a (100)-oriented B5As3Sb2 surface [C2, #5] (15.7-Å-thick slab) was studied in HSE06, where its computed smallest direct gap equals 0.901 eV. Within PBEsol+SOC, a niobium dopant on a zinc site in chalcopyrite ZnSiAs2 [I-42d, #122] (Nb doping level: 6.25%) is found to have a net spin moment of the cell of 0.999 μB, a largest spin moment on one atom of 0.581 μB and a largest orbital moment on one atom, in size of 0.033 μB.